| formula | system | theory | remark | Q_Bader of N (ground state) [e] | net Bader charge of the core-ionized nitrogen atom, core-hole charge included [e] | Bader electron gain ΔN of the adsorbate in response to core ionization (overestimates the transferred charge) | range of initial-state N 1s core-level shifts among like atoms (max − min) [eV] |
|---|---|---|---|---|---|---|---|
| α-cristobalite SiO2(101) slab with single (Q3) silanols at a coverage of 4.9 nm⁻² | N atom (in C6H18MoN3; bonded to 2 C and Mo; accepting an H bond from O; one of 3 alike) of the adsorbed product of the step O-H* + Mo(NMe2)4 → O-Mo(NMe2)3* + HNMe2, θ = 0.61 nm⁻² | r2SCAN on r2SCAN+rVV10 geometries | the product may have lower forms | -1.19 | -1.18 | 0.15 | 0.23 |